DFT results

BaCuSnGe2 (space group I4mm, no. 107) by DFT-LDA -> DOS within ~0.2 eV of EF 0.288 states/eV per atom